DFT results

HSE06 on r2SCAN geometries run on amorphous InGaZnO4 cooled from the melt at 270 K/ps, Ga atom (bonded to 4 O; 3.60 Å from the defect) at interstitial H (charge +1; as a hydroxyl; nearest metals Ga at 2.4 Å, In at 2.6 Å, In at 2.8 Å, Zn at 2.9 Å and Ga at 3.1 Å) (remark: such values missed their lab check; a learned potential made the glass) finished: C_Q(⁷¹Ga) = -14.6 MHz